Simulation summary

PBEsol+DMFT predicts that Sc4Ru3Fe [I4/mmm, No. 139] has a largest lasting moment of a d shell in the paramagnet of 1.954 μB, a largest instantaneous moment of a d shell of 2.334 μB and a mass enhancement of the quasiparticles of 2.648.
PBEsol+DMFT gives Co2PdNi2 (110) [I4/mmm, No. 139] (film thickness 3.6 Å) a largest lasting moment of a d shell in the paramagnet of 1.819 μB and a largest instantaneous moment of a d shell of 1.944 μB.
PBEsol+DMFT predicts that a slab model of the (110) surface of CoPt2Cu (about 8 Å thick, with aluminum in place of the outermost cobalt) has a largest lasting moment of a d shell in the paramagnet of 1.559 μB, a largest instantaneous moment of a d shell of 1.859 μB and a mass enhancement of the quasiparticles of 2.978.
PBEsol+DMFT gives a slab model of the (10-10) surface of Cu5Al (thickness ≈ 8 Å, indexed as {11-20} in the underlying hexagonal cell, Ru substituted for the outermost Cu) a largest lasting moment of a d shell in the paramagnet of 0.406 μB, a largest instantaneous moment of a d shell of 1.607 μB and a mass enhancement of the quasiparticles of 1.327.
PBEsol+DMFT predicts that Sr2Mn2OSe2F2 [I4/mmm, No. 139] has a largest lasting moment of a d shell in the paramagnet of 4.789 μB and a largest instantaneous moment of a d shell of 4.811 μB.
PBEsol+DMFT predicts that Mn2SnF6 [P-31m, No. 162] has a largest lasting moment of a d shell in the paramagnet of 4.912 μB and a largest instantaneous moment of a d shell of 4.921 μB.
PBEsol+DMFT predicts that NbW4 (110) [C2/m, No. 12] (film thickness 4.2 Å) has a largest lasting moment of a d shell in the paramagnet of 0.098 μB, a largest instantaneous moment of a d shell of 1.712 μB and a mass enhancement of the quasiparticles of 1.024.
PBEsol+DMFT gives a slab model of the (0001) surface of MoRu2 (about 13 Å thick, with cobalt in place of the outermost ruthenium) a largest lasting moment of a d shell in the paramagnet of 0.579 μB, a largest instantaneous moment of a d shell of 1.763 μB and a mass enhancement of the quasiparticles of 1.656.
PBEsol+DMFT gives Ba2PdAg3Ga4 [P-4m2, No. 115] a largest lasting moment of a d shell in the paramagnet of 0.014 μB, a largest instantaneous moment of a d shell of 0.659 μB and a mass enhancement of the quasiparticles of 1.001.
PBEsol+DMFT predicts that a substitutional Sb impurity at the Al site in γ′-trinickel aluminide [Pm-3m, No. 221] (site fraction 1/8) has a largest lasting moment of a d shell in the paramagnet of 0.149 μB and a largest instantaneous moment of a d shell of 1.002 μB.
PBEsol+DMFT gives MnPd8 (100) [I4/mmm, No. 139] (film thickness 8.2 Å) a largest lasting moment of a d shell in the paramagnet of 4.183 μB and a largest instantaneous moment of a d shell of 4.252 μB.
PBEsol+DMFT predicts that Ni4InSb [Cmcm, No. 63] has a largest lasting moment of a d shell in the paramagnet of 0.093 μB, a largest instantaneous moment of a d shell of 0.990 μB and a mass enhancement of the quasiparticles of 1.429.
PBEsol+DMFT gives RhNi4 (100) [I4/m, No. 87] (film thickness 8.4 Å) a largest lasting moment of a d shell in the paramagnet of 0.686 μB, a largest instantaneous moment of a d shell of 1.245 μB and a mass enhancement of the quasiparticles of 2.199.
PBEsol+DMFT gives Ag2MnCr2S6 (010) [C2/m, No. 12] (film thickness 10.2 Å) a largest lasting moment of a d shell in the paramagnet of 3.283 μB and a largest instantaneous moment of a d shell of 3.491 μB.
PBEsol+DMFT gives CrNi4 (001) [I4/m, No. 87] (film thickness 5.2 Å) a largest lasting moment of a d shell in the paramagnet of 4.508 μB and a largest instantaneous moment of a d shell of 4.570 μB.
PBEsol+DMFT predicts that LaCo2Pt2Si [Cmmm, No. 65] has a largest lasting moment of a d shell in the paramagnet of 0.575 μB, a largest instantaneous moment of a d shell of 1.488 μB and a mass enhancement of the quasiparticles of 1.905.
PBEsol+DMFT predicts that a substitutional Ni impurity at the Mn site (site 2 of 3) in Mn4CrO8 [C2/m, No. 12] (site fraction 1/8) (remark: not the ground state) has a largest lasting moment of a d shell in the paramagnet of 4.790 μB and a largest instantaneous moment of a d shell of 4.812 μB.
PBEsol+DMFT gives RuIrCo3 [Imm2, No. 44] a largest lasting moment of a d shell in the paramagnet of 0.422 μB, a largest instantaneous moment of a d shell of 1.564 μB and a mass enhancement of the quasiparticles of 1.585.
PBEsol+DMFT predicts that a neutral Ca-on-As antisite (9-fold site) in CaMn6As4 [P-6m2] (33-atom cell) (remark: not the ground state) has a largest lasting moment of a d shell in the paramagnet of 3.341 μB and a largest instantaneous moment of a d shell of 3.528 μB.
PBEsol+DMFT gives ScZrTi2P2 [I4mm, No. 107] a largest lasting moment of a d shell in the paramagnet of 0.232 μB and a largest instantaneous moment of a d shell of 1.648 μB.
PBEsol+DMFT predicts that BaMnAs2O8 (100) [C2/m, No. 12] (film thickness 12.1 Å) (remark: not the ground state) has a largest lasting moment of a d shell in the paramagnet of 2.951 μB and a largest instantaneous moment of a d shell of 3.150 μB.
PBEsol+DMFT predicts that Cr substituting for Al in MnAl [Pm-3m] (1 in 16) has a largest lasting moment of a d shell in the paramagnet of 2.518 μB and a largest instantaneous moment of a d shell of 3.081 μB.
PBEsol+DMFT predicts that Mo3Al8 [C2/m, No. 12] has a largest lasting moment of a d shell in the paramagnet of 0.071 μB and a largest instantaneous moment of a d shell of 1.688 μB.
PBEsol+DMFT gives a substitutional Ge impurity at the Ni site in ilmenite-type nickel(II) titanate (site fraction 1/8) (remark: not the ground state) a largest lasting moment of a d shell in the paramagnet of 1.865 μB and a largest instantaneous moment of a d shell of 1.906 μB.
PBEsol+DMFT predicts that NbCr3C4 [Pm-3m, No. 221] has a largest lasting moment of a d shell in the paramagnet of 0.835 μB, a largest instantaneous moment of a d shell of 2.069 μB and a mass enhancement of the quasiparticles of 1.907.
PBEsol+DMFT gives Rh substituting for Ta in LaTaO4 [Cmc21] (12.5% Rh) a largest lasting moment of a d shell in the paramagnet of 1.234 μB and a largest instantaneous moment of a d shell of 1.760 μB.
PBEsol+DMFT predicts that a neutral Cl vacancy in Ag2PbMnCl6 [R-3] (30-atom cell) has a largest lasting moment of a d shell in the paramagnet of 4.870 μB and a largest instantaneous moment of a d shell of 4.883 μB.
PBEsol+DMFT predicts that NiAgCu2 (100) [I4/mmm, No. 139] (film thickness 9.3 Å) has a largest lasting moment of a d shell in the paramagnet of 0.654 μB, a largest instantaneous moment of a d shell of 1.006 μB and a mass enhancement of the quasiparticles of 2.473.
PBEsol+DMFT predicts that a neutral C vacancy defect in Nb2WCN2 [P-6m2, No. 187] (24-atom simulation cell) has a largest lasting moment of a d shell in the paramagnet of 0.061 μB and a largest instantaneous moment of a d shell of 1.635 μB.
PBEsol+DMFT gives a neutral Cl vacancy defect in KVCl6 [F-43m, No. 216] (32-atom simulation cell) a largest lasting moment of a d shell in the paramagnet of 1.116 μB and a largest instantaneous moment of a d shell of 1.847 μB.
PBEsol+DMFT gives Ti2TaMo6 [C2/m] a largest lasting moment of a d shell in the paramagnet of 0.159 μB and a largest instantaneous moment of a d shell of 1.756 μB.
PBEsol+DMFT predicts that dicobalt boride [I4/mcm, No. 140] has a largest lasting moment of a d shell in the paramagnet of 0.425 μB and a largest instantaneous moment of a d shell of 1.483 μB.